crystal, symmetry, method, result
Ag2CdGeTe4, I-4, Boltzmann equation in r2SCAN, "coherence fraction κ_C/(κ_P + κ_C) at 300 K from r2SCAN BTE calculations 8.00 %; κ_L,max/κ_L,min (r2SCAN, 300 K) 1.02; lattice thermal conductivity along the least conductive direction at 300 K (r2SCAN) 1.08 W/m·K; average frequency-normalised phonon broadening at 300 K at the r2SCAN level 5.0 %; directionally averaged lattice thermal conductivity κ_L at 300 K from the r2SCAN phonon BTE 1.09 W/m·K"
Al3Ca3N5, P-1, DFT-r2SCAN, magnetic moment 0.00 μB per atom